{"formula": "NaAlTe₂", "sg": "C2", "xc": "DFT-r2SCAN", "formation energy per atom [eV per atom]": -0.8}
{"formula": "Co2Al2SiGe", "sg": "Imma", "xc": "GAM", "remark": "doubtful", "formation energy per atom [eV per atom]": -0.2}
{"formula": "LaIn2", "sg": "Imma", "xc": "PET-OMAD-S (machine-learned potential)", "formation energy per atom [eV per atom]": -0.5}
{"formula": "RuPb₄P₄", "sg": "P1", "xc": "DFT-HSE06", "formation energy per atom [eV per atom]": 0.0}
{"formula": "In₄NPAs₂", "sg": "I4̄", "xc": "r2SCAN+D4", "formation energy per atom [eV per atom]": -0.2}
{"formula": "Hf₂ZrMoSe₈", "sg": "C2/m", "xc": "rVV10", "remark": "not the ground state", "formation energy per atom [eV per atom]": -1.0}
{"formula": "Ni3Sn-type Ti₃In", "xc": "SCAN", "remark": "doubtful: it includes the strain energy of another functional's geometry", "formation energy per atom [eV per atom]": -0.2}
{"formula": "Ti₃Ir", "sg": "Immm", "xc": "AM05", "remark": "doubtful: it includes the strain energy of another functional's geometry", "formation energy per atom [eV per atom]": -0.6}
{"formula": "PdCuGa₂", "sg": "P4/mmm", "xc": "DFT-r2SCAN", "formation energy per atom [eV per atom]": -0.3}
{"formula": "La₃As₂O", "sg": "Immm", "xc": "DFT-HSE06", "formation energy per atom [eV per atom]": -2.0}
{"formula": "LaAg2Sn2", "sg": "I4/mmm", "xc": "DFT-PBEsol", "formation energy per atom [eV per atom]": -0.5}
{"formula": "WAgPtNi", "sg": "I4̄m2", "xc": "PET-OMat-S (machine-learned potential)", "formation energy per atom [eV per atom]": 0.2}